Computed values

| crystal | space group | system | theory | cleaving energy [J/m²] |
|---|---|---|---|---|
| Ga₂TeSe | R3m | ultrathin sheet, 3-layer slab | PBE+D3(BJ) | 0.3 |
| PtS2 | P-3m1 | sheet, 1 layer | PBE+D3(BJ) | 0.6 |
| GaInSe₂ | P6₃mc | ultrathin sheet, 4-layer slab | PBE+D3(BJ) | 0.3 |
| GaInSeTe | Cm | ultrathin sheet, 1 ML | LDA | 0.3 |